Simulation summary

formula	symmetry	functional	theoretical energy band gap [eV]
Ca$_2$SbN$_3$	C2/c	hybrid DFT (HSE06)	2.5